First-principles data

| Crystal | Space group | System | Functional | Remark | Result |
|---|---|---|---|---|---|
| MoCu5 | P4/mmm, #123 | (110) slab, 3.6 Å film | r2SCAN meta-GGA | - | surface energy 1.88 J/m² |
| Ga8Te2Se3S3 | P1, #1 | neutral tellurium-site vacancy (V_Te) (site 2 of 2), 32-atom cell | rMS-RPBEl | - | calculated widest gap near the Fermi level 0.398 eV; calculated gap between filled and empty levels 0.398 eV |
| IrIn8O8 | I4/mmm, #139 | lead replacing indium (Pb_In) (site 2 of 2), 1 in 16 | r2SCAN meta-GGA | - | density of states within about 0.4 eV of the Fermi level 0.239 states/eV per atom; spin polarisation near the Fermi level -12.17 %; net spin moment of the cell 0.938 μB; largest spin moment on one atom 0.036 μB |
| Sc5Ag4Zn | P4/mmm | (110) surface, 4.8 Å film | HISS | doubtful: it includes the strain energy of another functional's geometry | surface energy 1.32 J/m² |
| Pt2NiCu3 | - | (001)-oriented slab, about 11 Å thick (on the ordered crystal's own axes), with Co for the outermost Cu | r2SCAN meta-GGA | - | net moment 0.59 μB per atom |
| cesium tetrabromogallate | Pnma, #62 | (100) slab, 18.2 Å film | HSE12 | - | ionization potential 7.49 eV |
| BaSrCu6O8 | Immm, #71 | - | MACE-MPA-0 (machine-learned potential) | - | volume 14.8 Å³ per atom |
| ScFeAl2 | P4/mmm, #123 | (110) slab, 4.1 Å film | PET-OMat-S (machine-learned potential) | - | surface energy 1.44 J/m² |
| In7P2Sb5 | P1, #1 | neutral indium-site vacancy (V_In) (site 2 of 7), 28-atom cell | r2SCAN meta-GGA | - | mean outward shift of the defect site's first shell of neighbours -0.344 Å; largest shift of a host atom 0.503 Å |
| BeZnS2 | Pmn2_1, #31 | (010) slab, 21.7 Å film | HSE12s | - | calculated smallest direct gap 3.992 eV |
| Ag7Al | P4/mmm, #123 | zinc replacing aluminum (Zn_Al), 1 in 4 | r2SCAN+rVV10 | - | substitution energy 0.01 eV |
| NiAs-type barium oxide | P6_3/mmc, #194 | rubidium replacing barium (Rb_Ba), 1 in 18 | r2SCAN+D3(BJ) | - | net spin moment of the cell 0.927 μB; largest spin moment on one atom 0.067 μB |